Crystal, Space group, Case, Theory, Remark, Formation energy with the Fermi level at midgap [eV]
CaO2Zn, "Pna21, orthorhombic", "vacant O site, site 4a at 0.1 0.14 0.45, in the growth that favours it most", r2SCAN with HSE06 band edges, further charges may be stable, 1.11
Ag2GeHgS3Te, "Cm, monoclinic", "vacant Te site, in the growth that favours it most", r2SCAN+rVV10 with HSE06 band edges, -, 0.99
Pt2S6Sn, "C2/m, monoclinic", "Sn on the S site, site 4i at 0.32 0 0.42, in the growth that favours it most", r2SCAN+rVV10 with HSE06 band edges, further charges may be stable, 2.08
pyrochlore La2Hf2O7, Fd-3m, "Cl on O's site, site 48f at 0.42 0.12 0.12, in the growth that favours it most", r2SCAN with HSE06 band edges, -, 0.58